According to rSCAN, NiAu3 (No. 221) (at the lattice parameters of Pt3Ni) has a Fermi velocity averaged over the Fermi surface of 6.361 10⁵ m/s and a largest local spin magnetic moment μ_spin of 0.071 Bohr magnetons.

According to revTPSS, Au (Im-3m) has a Fermi velocity averaged over the Fermi surface of 14.17 10⁵ m/s, a C11 of 166.7 GPa, a C12 of 175.3 GPa and a C44 of 80.04 GPa.